DFT results

InGaZnO4 (amorphous, low density, 4.75 g/cm³), O atom (bonded to 1 In, 1 Ga and 1 Zn at 1.81 to 2.13 Å), non-defective cell, melt-quench realization 8 by r2SCAN with semicore states (remark: such values missed their lab check; a learned potential made the glass) => C_Q (e²qQ/h) of ¹⁷O 5.71 MHz